Computed values

tetragonal Mo3W2Al (P4/mmm, no. 123)
functional: PET-OMat-S (machine-learned potential)
formation energy from the elements: 0.0 eV per atom

rhombohedral Ba2RhPd (R3m, no. 160)
functional: PET-OMAD-S (machine-learned potential)
remark: without LO-TO splitting
ω_max(Γ): 185 1/cm

tetragonal Au2ZnSiO4 (I-4, no. 82), constrained to the Ag2ZnSiO4 lattice
functional: DFT-PBEsol
remark: without LO-TO splitting
ω_max(Γ): 865 1/cm

Fr2ZnF5 (P4/mmm), +1% uniaxial strain along [110]
functional: DFT (r2SCAN)
lowest optical phonon frequency at Γ (imaginary shown as negative): 43.56 1/cm